Relaxed structures from a DFT study of interstitial H near the interface of Al2O3 on Si(001)

They can include metastable forms and reference structures, such as a clean host or a free molecule. Learned potentials proposed many of the starting structures, and made any amorphous part.

A periodic cell (Al108H9O186Si208, charge -1), relaxed in HSE06:
511
Lattice="10.8885 10.8885 0 -10.8885 10.8885 0 0.0498 0.3116 31.9149" pbc="T T T"
O 1.429 4.236 0.09
O -6.833 7.113 0.14
O 4.004 7.113 0.13
Si 0.222 5.296 0.545
Si -5.763 5.936 0.541
Si 5.079 5.944 0.542
Si -4.889 10.438 0.503
Si 5.997 10.433 0.521
Si -2.526 13.486 0.538
Si 2.766 14.068 0.491
Si -2.518 2.587 0.557
Si -0.201 0.461 0.7
Si 2.543 3.189 0.735
Si -7.853 8.252 0.723
Si 3.012 8.274 0.727
Si -3.144 8.799 0.668
Si 7.718 8.788 0.711
Si -0.188 11.379 0.663
Si -0.448 16.848 0.732
H -1.406 17.959 1.052
Si -4.079 7.004 1.849
Si 1.362 6.976 1.817
Si -4.025 12.248 1.838
Si 1.449 12.57 1.847
Si 1.391 17.859 1.832
Si -1.339 4.179 1.893
Si 6.752 7.001 1.879
Si -1.386 9.749 1.893
Si 9.493 9.723 1.924
Si 6.87 12.238 1.851
Si -1.419 15.1 1.918
Si 1.413 1.559 1.996
Si 4.09 4.36 1.996
Si -6.591 9.687 2.003
Si 4.278 9.71 2.005
Si 4.135 15.22 1.962
Si -2.688 5.618 3.178
Si 0.028 8.348 3.18
Si 2.811 11.129 3.183
Si -5.383 13.746 3.163
Si 5.534 13.748 3.164
Si -2.772 16.491 3.23
Si 0.056 19.234 3.207
Si -0.009 2.876 3.345
Si 2.691 5.681 3.323
Si -8.055 11.052 3.256
Si 0.017 13.806 3.269
Si 2.714 16.526 3.284
Si -5.351 8.287 3.377
Si 5.498 8.304 3.393
Si -2.687 11.058 3.352
Si 8.203 11.053 3.372
Si 1.414 9.735 4.525
Si -4.029 4.241 4.557
Si -1.333 6.987 4.567
Si -9.474 9.699 4.588
Si -6.742 12.444 4.606
Si -1.316 12.444 4.649
Si 4.148 12.453 4.587
Si -4.087 15.121 4.598
Si 1.375 15.16 4.637
Si -1.348 17.867 4.559
Si -1.333 1.525 4.709
Si 1.371 4.269 4.655
Si -6.793 6.963 4.656
Si 4.078 6.986 4.692
Si -4.012 9.668 4.705
Si 6.867 9.664 4.713
Si 0.061 11.056 5.947
Si 0.067 0.152 5.988
Si -2.7 2.92 6
Si 2.761 2.895 5.976
Si -5.402 5.583 5.95
Si 0.014 5.642 5.981
Si 5.453 5.587 5.983
Si -8.138 8.344 5.986
Si -2.648 8.309 6.015
Si 8.236 8.303 6.017
Si 2.728 8.386 5.977
Si -5.403 11.068 5.994
Si 5.475 11.074 5.988
Si -2.698 13.803 5.982
Si 2.765 13.786 5.96
Si 0.012 16.526 5.968
Si 1.41 1.522 7.345
Si 4.109 4.245 7.346
Si -4.045 6.944 7.333
Si 6.839 6.943 7.34
Si 1.389 7.003 7.338
Si -6.774 9.698 7.344
Si -1.283 9.7 7.33
Si 4.107 9.711 7.344
Si 9.599 9.685 7.347
Si 1.41 12.411 7.325
Si 4.127 15.135 7.321
Si -1.332 15.157 7.34
Si 1.392 17.87 7.34
Si -1.329 4.272 7.351
Si -4.037 12.427 7.353
Si 6.839 12.43 7.355
Si 0.033 2.886 8.696
Si -2.684 5.614 8.719
Si 2.762 5.622 8.688
Si -5.402 8.325 8.689
Si 5.479 8.329 8.687
Si 0.047 8.355 8.711
Si -8.133 11.044 8.711
Si -2.653 11.053 8.69
Si 2.749 11.053 8.71
Si 8.229 11.054 8.69
Si -5.413 13.79 8.699
Si 0.033 13.77 8.684
Si 5.47 13.793 8.7
Si -2.683 16.498 8.715
Si 2.774 16.497 8.681
Si 0.053 19.23 8.714
Si 1.4 4.253 10.036
Si -4.016 9.682 10.037
Si 6.867 9.684 10.037
Si -6.764 12.412 10.036
Si 4.117 12.417 10.037
Si 1.405 15.133 10.028
Si -1.319 1.523 10.084
Si -4.043 4.246 10.064
Si -6.752 6.956 10.062
Si -1.324 7.005 10.051
Si 4.134 6.96 10.065
Si -9.492 9.691 10.091
Si 1.395 9.696 10.092
Si -1.314 12.411 10.083
Si -4.041 15.133 10.065
Si -1.322 17.885 10.051
Si -2.713 2.874 11.437
Si 2.748 2.865 11.384
Si -5.354 5.625 11.44
Si 0.042 5.633 11.37
Si 5.535 5.626 11.439
Si -8.124 8.307 11.418
Si -2.675 8.336 11.444
Si 2.762 8.312 11.42
Si 8.212 8.335 11.439
Si -5.363 11.077 11.364
Si 5.521 11.081 11.362
Si -2.711 13.761 11.435
Si 2.744 13.752 11.391
Si 0.046 16.515 11.366
Si 0.03 0.154 11.472
Si 0.031 11.044 11.476
Si -1.347 4.304 12.701
Si -6.699 9.695 12.668
Si 4.187 9.7 12.67
Si -6.723 15.078 12.691
Si 4.164 15.079 12.693
Si -1.346 15.191 12.7
Si 1.407 1.531 12.806
Si 1.385 6.947 12.78
Si 9.525 9.696 12.847
Si -4.056 12.386 12.831
Si 1.405 12.419 12.814
Si 6.83 12.387 12.83
Si 1.384 17.833 12.776
Si -3.983 6.974 12.852
Si -1.362 9.696 12.851
Si -3.984 17.864 12.85
Si 2.825 5.528 14.006
Si 2.823 16.417 14.007
Si -0.046 2.952 14.052
Si -5.36 8.428 14.102
Si 5.529 8.432 14.101
Si -8.025 11.001 14.054
Si 2.864 11.003 14.062
Si -0.051 13.841 14.056
Si -2.607 5.578 14.224
Si -0.005 8.286 14.165
Si -5.435 13.765 14.168
Si 5.452 13.765 14.168
Si -2.608 16.467 14.222
Si -0.007 19.174 14.16
Si -2.738 11.047 14.27
Si 8.151 11.049 14.268
Si -6.731 6.97 15.26
Si 4.16 6.972 15.257
Si 1.447 4.191 15.357
Si -9.437 9.674 15.353
Si 1.452 9.674 15.36
Si 1.442 15.085 15.356
Si -1.387 1.662 15.512
Si -1.392 12.55 15.515
Si -4.044 15.091 15.532
Si 6.845 15.087 15.528
Si -6.784 12.37 15.552
Si 4.104 12.377 15.559
Si -1.282 6.946 15.677
Si -4.115 9.692 15.707
Si 6.773 9.697 15.707
Si -1.284 17.836 15.672
Si 0.468 0.603 16.392
Si 0.466 11.494 16.392
Si -5.185 5.903 16.639
Si 5.705 5.912 16.643
Si 2.682 8.133 16.615
Si -8.73 13.172 16.561
Si 2.153 13.18 16.562
Si 2.68 19.026 16.614
Si 0.526 5.803 16.756
Si 0.522 16.698 16.754
Si -2.908 8.107 17.017
Si -2.932 13.612 17.047
Si 7.966 13.616 17.045
Si -2.905 19.001 17.015
O 1.574 7.018 17.137
Si -5.289 11.322 17.088
Si 5.605 11.333 17.091
O 1.569 17.914 17.133
O -4.031 6.918 17.261
O -4.031 17.815 17.272
O -3.923 12.272 17.503
O 6.979 12.275 17.505
H 0.154 0.304 17.818
H 4.929 5.359 17.77
O -7.299 8.709 17.803
O 3.596 8.702 17.802
H 0.15 11.2 17.818
H 4.935 16.235 17.77
O 2.183 2.348 18.223
O 0.451 5.037 18.201
O 2.161 13.249 18.221
O 0.444 15.937 18.2
O -2.37 8.751 18.387
O 8.535 8.761 18.377
O -2.582 3.343 18.471
O -2.597 14.222 18.477
O -5.686 11.254 18.722
O 5.205 11.272 18.723
Al 1.067 3.615 19.251
O -9.407 10.024 19.288
O 1.479 10.028 19.283
Al -9.271 11.73 19.288
Al 1.602 11.737 19.281
Al 1.034 14.512 19.257
Al -3.866 11.759 19.41
Al 7.036 11.769 19.414
Al -7.152 8.244 19.457
Al 3.732 8.252 19.46
O 2.503 4.654 19.61
O -5.454 7.59 19.61
O 5.425 7.585 19.637
O -2.112 11.474 19.598
O 8.792 11.484 19.609
O 2.47 15.538 19.637
O 0.352 2.037 19.685
O 0.332 12.928 19.685
Al 1.16 6.032 19.758
O -5.477 15.575 19.829
O 5.368 15.586 19.834
Al 1.152 16.925 19.769
O -2.98 5.593 19.868
Al -2.251 9.614 19.935
Al 8.656 9.612 19.931
O -2.964 16.474 19.871
O 2.242 7.463 19.992
O 2.246 18.351 19.996
Al -4.645 6.125 20.064
O -0.202 7.184 20.091
Al -4.622 17.018 20.072
O -0.195 18.088 20.105
Al -3.224 3.756 20.155
Al -3.245 14.64 20.157
Al 0.849 8.767 20.349
O -3.986 10.144 20.313
O 6.92 10.144 20.292
O -4.307 13.167 20.315
O 6.592 13.185 20.307
Al -6.437 11.078 20.415
Al 4.441 11.109 20.408
Al 0.859 19.66 20.367
O -7.981 11.925 20.5
O 2.895 11.948 20.489
Al -1.043 1.576 20.637
Al 3.909 4.405 20.589
O 0.275 4.66 20.567
Al -1.066 12.462 20.63
Al 3.88 15.3 20.612
O 0.22 15.567 20.559
Al -1.77 6.61 20.709
O -6.599 9.385 20.691
O 4.289 9.411 20.672
Al -1.751 17.478 20.719
O -0.727 9.599 20.802
O -0.718 20.5 20.818
Al -4.861 8.688 20.977
Al 6.023 8.72 20.958
O -2.815 8.085 21.088
O -2.798 18.966 21.078
O -1.797 3.112 21.162
O -1.824 13.985 21.166
O -6.746 13.897 21.636
O 4.132 13.898 21.651
O -4.781 6.6 21.801
O 6.136 6.567 21.812
O -5.652 11.598 21.922
O 5.257 11.607 21.904
O -0.259 0.905 22.046
O 3.425 5.469 22.018
O -0.294 11.784 22.038
Al 2.775 12.799 22.046
O 6.95 14.93 22.048
O 3.406 16.37 22.033
Al -0.436 4.412 22.144
O 1.369 9.169 22.104
Al -8.073 12.772 22.059
Al -5.028 13.364 22.073
Al 5.863 13.379 22.076
O -3.95 14.915 22.066
O 1.38 20.075 22.126
O -1.789 5.669 22.233
Al -0.416 15.289 22.166
O -1.792 16.541 22.247
O 1.506 14.024 22.347
O 1.539 3.1 22.372
Al -0.253 10.002 22.514
Al -0.249 20.898 22.532
O -4.674 9.115 22.741
O 6.223 9.122 22.716
Al 4.679 6.431 22.766
Al 4.66 17.331 22.775
Al -2.684 8.413 22.898
Al 8.222 8.413 22.882
Al -4.217 10.906 22.909
Al 6.688 10.913 22.894
O -3.519 12.534 22.915
O 7.397 12.534 22.884
Al -2.547 3.103 22.971
Al 2.187 4.619 22.983
O 0.734 5.58 23.049
Al -2.553 13.985 22.975
Al 2.188 15.509 23.019
Al -3.665 5.55 23.116
Al -3.645 16.436 23.111
O 0.733 16.473 23.073
O 3.999 7.933 23.235
O -0.893 8.271 23.179
O -2.537 10.188 23.233
O 8.366 10.187 23.239
O -0.881 19.161 23.189
O -6.904 7.941 23.27
O -8.715 11.762 23.332
O 2.119 11.755 23.278
O -0.802 3.143 23.439
Al -8.456 8.748 23.424
Al 2.437 8.723 23.386
O -0.813 14.016 23.447
Al 0.435 1.774 23.519
Al 0.407 12.636 23.524
Al 0.021 6.961 23.943
O -3.236 7.124 23.972
O -5.59 13.592 23.975
O 5.37 13.623 23.977
O -5.388 16.425 24.006
O 5.501 16.425 23.989
Al 0.029 17.856 23.976
O -3.231 18.021 23.959
O -0.157 10.79 24.233
O -2.911 4.329 24.307
Al -5.904 9.154 24.284
Al 4.987 9.168 24.253
O -2.907 15.218 24.321
O -0.151 21.697 24.252
O 2.996 4.113 24.444
O 3.028 14.934 24.422
O -5.139 10.801 24.503
O 5.77 10.806 24.48
O 1.48 7.803 24.562
O 1.476 18.717 24.595
O 3.217 9.739 24.651
O -7.665 9.754 24.703
Al -6.128 15.062 24.717
Al 4.772 15.071 24.745
Al -1.767 10.458 24.824
Al 9.12 10.468 24.84
Al 2.172 11.295 25.038
Al -8.724 11.301 25.088
Al -5.796 12.282 25.094
Al 5.115 12.294 25.069
O 1.059 2.025 25.3
O 1.045 12.885 25.29
O -0.612 6.116 25.354
O -0.621 17.035 25.383
Al -2.008 5.043 25.6
Al 7.389 7.67 25.644
O 5.699 8.279 25.634
O 3.472 12.392 25.553
Al -2 15.957 25.607
Al -3.498 7.659 25.671
O -5.198 8.253 25.656
O -2.34 9.024 25.674
O 8.543 9.033 25.696
O -7.426 12.434 25.688
Al 2.342 3.118 25.856
Al 2.323 13.991 25.871
Al 2 8.396 26.191
O -2.348 11.463 26.174
O 8.532 11.473 26.192
Al 1.998 19.267 26.237
O -9.429 10.187 26.445
O 1.471 10.174 26.409
O 1.824 15.775 26.448
O -3.176 16.975 26.435
O -3.15 6.075 26.453
O -6.382 15.2 26.491
O 4.53 15.267 26.508
O 1.867 4.86 26.605
O -5.008 12.872 26.575
O 5.864 12.882 26.574
O -1.009 4.198 26.817
O 3.473 7.41 26.753
O 3.45 18.251 26.814
Al 0.288 5.712 26.92
O -1.007 15.135 26.854
Al 0.326 16.571 26.955
Al 3.422 5.679 27.073
Al 3.3 16.485 27.124
O 0.803 7.482 27.171
Al -3.526 12.23 27.184
Al 7.339 12.239 27.199
O 0.793 18.378 27.213
Al -2.644 9.736 27.34
Al -5.739 8.052 27.424
Al 5.194 8.105 27.417
Al 8.22 9.743 27.357
O -3.605 8.267 27.647
O 2.873 13.661 27.591
O 7.234 8.273 27.657
Al -10.472 10.835 27.742
Al 0.449 10.84 27.713
O -8.124 13.733 27.725
Al -6.15 13.723 27.691
Al 4.72 13.75 27.694
O -0.926 9.706 27.909
O -0.952 20.593 27.94
Al -1.215 2.958 28.005
Al -1.187 13.841 27.976
Al -3.261 6.576 28.18
O -3.817 10.862 28.225
O 7.053 10.863 28.232
O -2.906 13.518 28.155
O 7.968 13.513 28.189
Al -3.285 17.463 28.157
O -0.26 1.501 28.333
O -5.188 6.548 28.316
O 5.649 6.521 28.256
O -0.278 12.37 28.302
O -6.186 9.395 28.377
O 4.697 9.404 28.398
Al -0.234 8.124 28.464
O -1.485 17.775 28.535
Al -0.263 19 28.492
O -1.44 6.884 28.552
O 0.52 5.211 28.686
Al 1.916 4.174 28.805
O 3.335 5.246 28.844
O -6.446 12.21 28.789
O 4.462 12.236 28.843
O 0.568 16.17 28.766
O -9.095 10.924 28.946
O 1.814 10.975 28.914
Al 2.718 12.491 28.887
O 3.314 16.144 28.913
Al -8.174 12.404 28.955
O -5.276 14.641 28.965
O 5.619 14.666 28.968
Al -5.418 10.717 29.124
Al 5.446 10.744 29.146
O -2.896 5.202 29.288
O -2.938 16.09 29.269
Al 5.015 5.379 29.424
Al 5.015 16.282 29.434
Al -3.584 14.498 29.51
Al 7.292 14.516 29.536
Al -1.061 5.398 29.623
Al -1.092 16.277 29.575
O -0.967 3.494 29.686
O -0.968 14.379 29.654
Al 1.859 15.42 29.72
O 0.601 8.613 29.836
O 1.665 2.691 29.872
O 1.653 13.569 29.862
O 0.511 19.488 29.906
Al -0.007 12.932 30.111
Al -0.012 2.069 30.173
Al 1.417 9.976 30.349
Al -9.508 9.938 30.391
O -5.176 10.894 30.846
O 5.731 10.874 30.864
O 0.366 11.323 31.014
O -5.387 16.469 31.046
O 5.552 16.464 31.049
O -10.484 11.334 31.058
O -3.356 14.055 31.145
O -0.571 16.815 31.107
O -0.592 6.002 31.177
H -2.674 8.73 31.202
H 8.183 8.721 31.243
O 7.548 14.055 31.164
O -8.284 9.597 31.504
O 2.585 9.636 31.524
O 2.136 15.518 31.451
H 3.698 13.446 31.635
H -7.498 13.751 31.569
O -1.096 2.002 31.905
O -1.114 12.903 31.889
